DFT results

Calculations on the reaction CH3CHCH2* → CH2CHCH2* + H* on Si-terminated PtSi(011) (axes b < a < c) precovered with 12.7 Pt per nm² (1.58 nm² cell) with harmonic transition-state theory on rev-vdW-DF2 (remark: this method missed its lab check on clean surfaces' barriers; the layer has a lower arrangement that the search missed; the surface itself rearranges; counts from the reactant's rearranged layer; the layer is metastable) yield a log10 of the reaction probability per collision from the gas (300 °C) of 0.0. With harmonic transition-state theory on RPBE//rev-vdW-DF2, we obtain for RhCl(CO)₂* → Rh(CO)₂* + Cl* on a RhAl(110) slab (Al/Rh-terminated) with a preadsorbed Cl coverage of 5.9 nm⁻² (surface cell area 1.01 nm²) (remark: the saddle has no imaginary mode on a rigid slab; may be too fast, as any rise to the separated fragments isn't counted) a log10 of the reaction probability per collision from the gas (300 °C, if the layer doesn't block it) of -4.2. Calculations on the reaction TiCpCl3* → Ti(cyclo[CCHCHCHCH])Cl3* + H* on Si-terminated C54-TiSi2(111) precovered with 17.6 Ti per nm² (1.36 nm² cell) with harmonic transition-state theory on optB88-vdW//rev-vdW-DF2 (remark: the same calculation in rev-vdW-DF2 missed its lab check on clean surfaces' barriers; only an estimate, as no saddle converged; may be too fast, as any rise to the separated fragments isn't counted; further bonds break past the saddle) yield a log10 of the reaction probability per collision from the gas (300 °C) of 0.0. Calculations on Mo(C₆H₆)(CO)₃* → Mo(C₆H₆)(CO)₂* + CO* on NH-precovered Mo(110) (9.1 NH/nm²) (surface cell area 1.75 nm²) with harmonic transition-state theory on r2SCAN+rVV10//rev-vdW-DF2 (remark: the same calculation in rev-vdW-DF2 missed its lab check on clean surfaces' barriers; the barrier may be too high, as the path starts above the reactants' lowest state; counts from the reactant's rearranged layer; the top may be too high, as its layer is in a higher form than the reactant's; may be too fast, as any rise to the separated fragments isn't counted) yield a log10 of the reaction probability per collision from the gas (300 °C, if the layer doesn't block it) of 0.0. Calculations on Co(CO)₃(NO)* ⟶ Co(CO)₃* + NO* on Co/Si-terminated CoSi(100) with a CH₃ areal density of 5.1 per nm² (surface cell area 1.17 nm²) with harmonic transition-state theory on RPBE//rev-vdW-DF2 (remark: the barrier may be too high, as the path starts above the reactants' lowest state; the saddle has no imaginary mode on a rigid slab; the surface itself rearranges; the layer rearranges into a higher form than its reference, and a lower one may exist; any barrier to entering the layer is left out; may be too fast, as any rise to the separated fragments isn't counted; further bonds break past the saddle) yield a log10 of the reaction probability per collision from the gas (300 °C, if the layer doesn't block it) of -13.2. Calculations on the splitting of surface-bound CH₃CH(CH₃)OH into surface-bound CH₃CH(CH₂)OH and one hydrogen adatom on rhodium (111) precovered with methylcyclopentadienyl at an areal density of 1.9 nm⁻² (surface cell area 1.57 nm²) with harmonic transition-state theory on RPBE//rev-vdW-DF2 (remark: any barrier to entering the layer is left out; may be too fast, as any rise to the separated fragments isn't counted) yield a log10 of the reaction probability per collision from the gas (300 °C, if the layer doesn't block it) of -16.5. With harmonic transition-state theory on RPBE//rev-vdW-DF2, we obtain for the decomposition of HCOOH* to COOH* + H* on the (101̄5) surface of ruthenium precovered with ethylbenzene at 1.8 molecules per square nanometer (1.69 nm² cell, PhEt: ethylbenzene) (remark: any barrier to entering the layer is left out; the saddle is mainly another motion than the bond's breaking) a log10 of the reaction probability per collision from the gas (300 °C, if the layer doesn't block it) of -1.2. With harmonic transition-state theory on r2SCAN+rVV10//rev-vdW-DF2, we obtain for the elementary step IrCl₃* → IrCl₂* + Cl* on B-covered Ir(111) with 21.3 preadsorbed B atoms per nm² (surface cell area 1.03 nm²) (remark: the same calculation in rev-vdW-DF2 missed its lab check on clean surfaces' barriers; the barrier may be too high, as the path starts above the reactants' lowest state; the saddle has no imaginary mode on a rigid slab; the surface itself rearranges; the search may have missed a lower arrangement of the layer; may be too fast, as any rise to the separated fragments isn't counted) a log10 of the reaction probability per collision from the gas (300 °C) of 0.0. With harmonic transition-state theory on r2SCAN+rVV10//rev-vdW-DF2, we obtain for the elementary step SiH₃N(CH₃)₂* → SiH₂N(CH₃)₂* + H* over Ni/Si-terminated NiSi(111) with 7.8 Ni adatoms per nm² (surface cell area 1.16 nm²) (remark: the same calculation in rev-vdW-DF2 missed its lab check on clean surfaces' barriers; may be too fast, as any rise to the separated fragments isn't counted) a log10 of the reaction probability per collision from the gas (300 °C) of 0.0. With harmonic transition-state theory on optB88-vdW//rev-vdW-DF2, we obtain for the reaction Cu(P(CH3)3)(Cp)* → Cu(Cp)* + P(CH3)3* on Al-terminated θ-CuAl2(001) precovered with 21.9 Cu per nm² (surface cell area 1.83 nm²) (remark: the same calculation in rev-vdW-DF2 missed its lab check on clean surfaces' barriers; the layer has a lower arrangement that the search missed; the layer is metastable; may be too fast, as any rise to the separated fragments isn't counted) a log10 of the reaction probability per collision from the gas (300 °C) of 0.0. With harmonic transition-state theory on optB88-vdW//rev-vdW-DF2, we obtain for the reaction SiH3N(CH3)2* → N(CH3)2* + SiH3* on Si-terminated tetragonal MoSi2(112) precovered with 8.1 CO per nm² (1.24 nm² cell) (remark: the same calculation in rev-vdW-DF2 missed its lab check on clean surfaces' barriers; the layer has a lower arrangement that the search missed; the surface itself rearranges; counts from the reactant's rearranged layer; the top may be too high, as its layer is in a higher form than the reactant's; may include a further rebuilding of the surface; may be too fast, as any rise to the separated fragments isn't counted) a log10 of the reaction probability per collision from the gas (300 °C, if the layer doesn't block it) of -25.7. With harmonic transition-state theory on r2SCAN+rVV10//rev-vdW-DF2, we obtain for AlCl₃* → AlCl₂* + Cl* on the Al-terminated RuAl(100) surface with 2.5 acac/nm² preadsorbed (1.61 nm² cell, acac: acetylacetonate) (remark: the same calculation in rev-vdW-DF2 missed its lab check on clean surfaces' barriers; the saddle has no imaginary mode on a rigid slab; any barrier to entering the layer is left out; may be too fast, as any rise to the separated fragments isn't counted) a log10 of the reaction probability per collision from the gas (300 °C, if the layer doesn't block it) of 0.0. Calculations on SiH₃CH₃* dissociation into SiH₂CH₃* and H* on Si-terminated NbSi₂(101̄2) with 5.2 preadsorbed I atoms per nm² (surface cell area 1.53 nm²) with harmonic transition-state theory on optB88-vdW//rev-vdW-DF2 (remark: the same calculation in rev-vdW-DF2 missed its lab check on clean surfaces' barriers; the surface itself rearranges; the layer rearranges into a higher form than its reference, and a lower one may exist; any barrier to entering the layer is left out) yield a log10 of the reaction probability per collision from the gas (300 °C, if the layer doesn't block it) of -1.0. Calculations on the reaction SiH4* → SiH3* + H* on Si-terminated CoSi2(111) precovered with 9.9 Cl per nm² (1.12 nm² cell) with harmonic transition-state theory on optB88-vdW//rev-vdW-DF2 (remark: the same calculation in rev-vdW-DF2 missed its lab check on clean surfaces' barriers; the layer has a lower arrangement that the search missed; the surface itself rearranges; the layer rearranges into a higher form than its reference, and a lower one may exist; may include a further rebuilding of the surface) yield a log10 of the reaction probability per collision from the gas (300 °C, if the layer doesn't block it) of -11.2. With harmonic transition-state theory on RPBE//rev-vdW-DF2, we obtain for SiCl₂* dissociation into SiCl* and Cl* on Si-terminated Mo₃Si(110) with 14.8 preadsorbed N atoms per nm² (surface cell area 1.35 nm²) (remark: the layer has a lower arrangement that the search missed; the surface itself rearranges; may include a further rebuilding of the surface; any barrier to entering the layer is left out) a log10 of the reaction probability per collision from the gas (300 °C, if the layer doesn't block it) of 0.0.